c-boron nitride, hydrogen-silicon pair (H(i)–Si(B)), charge 0, C3v symmetry, local vibrational mode: the 2nd highest of 2, 2-fold degenerate; r²SCAN; ν_harm 1843 cm⁻¹; harmonic mode frequency computed with fewer finite displacements for comparison across exchange-correlation functionals 1845 cm⁻¹; harmonic frequency with the defect's H replaced by D 1368 cm⁻¹
ordered Ga0.5Al0.5Sb (P-4m2), iron interstitial defect, an ordered alloy, in the growth that favours it most, with chemical potentials relative to the elements of -0.1 eV for Fe; r²SCAN+rVV10 with HSE06 band edges (remark: a lower state may be missing; not checked against measurements); formation energy at the VBM for charge state +2 1.81 eV; formation energy at the VBM for charge state +1 1.57 eV; formation energy at the VBM for charge state 0 2.38 eV; formation energy at the VBM for charge state -2 5.52 eV; defect formation energy E^f for a mid-gap Fermi level 2.11 eV
an antiparallel bilayer of Bi2Te3 in AbCaB BaCbA stacking, sites lettered from the bottom, anions in capitals; r²SCAN+rVV10 (remark: not checked against measurements); energy relative to AbCaB CbAcB stacking 132.11 meV per unit cell; interlayer spacing d (between the facing atomic planes) 4.031 Å
GaMe3 adsorbed on α-quartz SiO2(10-10) with 7.6 vicinal silanols per nm², coverage 0.76 per nm², intact; HSE06-D3//r²SCAN+rVV10 (remark: the same calculation in r2SCAN+rVV10 missed its lab check); energy of adsorption, negative when adsorption is favorable -0.76 eV